Calculated properties

| compound | space group | case | functional | remark | result |
|---|---|---|---|---|---|
| Pd (palladium) | R-3m, no. 166 | - | r²SCAN | - | density of states within about 0.2 eV of the Fermi level 2.261 states/eV per atom; mean Fermi velocity 2.311 10⁵ m/s; energy relative to the fcc structure 29.56 meV/atom |
| Ag2 Al1 Cu1 | Pmmm, no. 47 | - | TM | - | density of states within about 0.2 eV of the Fermi level 0.278 states/eV per atom; mean Fermi velocity 10.86 10⁵ m/s |
| C1 Si6 Sn3 | Imm2, no. 44 | P = 1 GPa | r²SCAN | - | density of states within about 0.2 eV of the Fermi level 0.120 states/eV per atom |
| In3NAs2 | P3m1 | +1.5% uniaxial strain along [0001] | optB88-vdW | - | density of states within about 0.2 eV of the Fermi level 0.140 states/eV per atom |
| La1 Pd1 Ru1 Y1 | F-43m, no. 216 | - | OFR2 | - | density of states within about 0.2 eV of the Fermi level 0.580 states/eV per atom; mean Fermi velocity 3.717 10⁵ m/s |
| Sn1 Te2 Ti6 | P-62m, no. 189 | - | SCAN | - | density of states within about 0.2 eV of the Fermi level 0.903 states/eV per atom; spin polarisation near the Fermi level 43.63 %; largest spin moment on one atom 0.406 μB |
| Ba2 F1 N2 | C2/c, no. 15 | +2% (001) biaxial strain, out-of-plane dimension fixed | GGA-PBEsol | - | density of states within about 0.2 eV of the Fermi level 0.416 states/eV per atom; energy relative to the unstrained cell 3.667 meV/atom; mean in-plane stress, positive in tension 1.242 GPa |
| Mo4 Ta1 | I4/mmm, no. 139 | - | r²SCAN+SOC | - | density of states within about 0.2 eV of the Fermi level 0.397 states/eV per atom |
| In4Sn | C2/m | -1.5% biaxial strain in the (001) plane | r²SCAN | - | density of states within about 0.2 eV of the Fermi level 0.432 states/eV per atom; mean in-plane stress, positive in tension -0.835 GPa |
| Rh3 Sc1 | Pm-3m, no. 221 | - | r²SCAN+SOC | - | density of states within about 0.2 eV of the Fermi level 0.831 states/eV per atom; mean Fermi velocity 4.217 10⁵ m/s |
| Al2 Ba1 Ga1 Si1 | I4mm, no. 107 | - | LDA (VWN) | - | density of states within about 0.2 eV of the Fermi level 0.458 states/eV per atom |
| Al2 Co1 La1 Mg1 | P4/mmm, no. 123 | - | DFT-LDA | - | density of states within about 0.2 eV of the Fermi level 0.306 states/eV per atom |
| Cu1 In1 Sc1 Y1 | F-43m, no. 216 | - | DFT-LDA | - | density of states within about 0.2 eV of the Fermi level 0.916 states/eV per atom; mean Fermi velocity 2.153 10⁵ m/s |
| Pd3Zn | Pmmm | on the lattice of Rh3Zn | GGA-PBEsol | doubtful: the average over energy may be far from the value at the Fermi level itself, and can even change the other way | density of states within about 0.2 eV of the Fermi level 0.864 states/eV per atom |
| Lu1 N4 Zr3 | Cmmm, no. 65 | - | revTPSS | - | density of states within about 0.2 eV of the Fermi level 0.265 states/eV per atom |
| Al1 Cu1 Os1 | P4/nmm, no. 129 | - | optB88-vdW | - | density of states within about 0.2 eV of the Fermi level 0.520 states/eV per atom |
| B6 Ta1 Zr2 | P6/mmm, no. 191 | - | GGA-PBEsol | - | density of states within about 0.2 eV of the Fermi level 0.194 states/eV per atom; shear modulus (Hill average) 229.9 GPa; Young's modulus (Hill average) 538.2 GPa; elastic constant C11 592.8 GPa; elastic constant C12 83.01 GPa; elastic constant C13 165.7 GPa |
| ZrTi3C2 | Pm | - | r²SCAN+SOC | - | density of states within about 0.2 eV of the Fermi level 0.604 states/eV per atom |
| As1 In1 N1 Sb1 | R3m, no. 160 | - | GGA-PBEsol | - | density of states within about 0.2 eV of the Fermi level 0.339 states/eV per atom |
| InCrO2 | R-3m | +1% biaxial strain in the (11-20) plane | HLE17 | - | density of states within about 0.2 eV of the Fermi level 0.079 states/eV per atom; largest spin moment on one atom 3.068 μB |
| Ag2 Ru1 W1 | Ama2, no. 40 | - | vdW-DF-cx | - | density of states within about 0.2 eV of the Fermi level 0.542 states/eV per atom |
| Si2CGe | Pmm2 | -1.5% uniaxial strain along [010] | vdW-DF | - | density of states within about 0.2 eV of the Fermi level 0.058 states/eV per atom; uniaxial stress, positive in tension -2.806 GPa |
| TaSe$_{2}$ (tantalum diselenide) | R-3m, no. 166 | shear strain of +3.38% between the [1-100] and [11-20] directions | HSEsol+SOC | - | density of states within about 0.2 eV of the Fermi level 0.480 states/eV per atom; mean Fermi velocity 5.679 10⁵ m/s |
| Ba2Zn4Al2SiGe | Amm2 | - | DFT-LDA | - | density of states within about 0.2 eV of the Fermi level 0.364 states/eV per atom |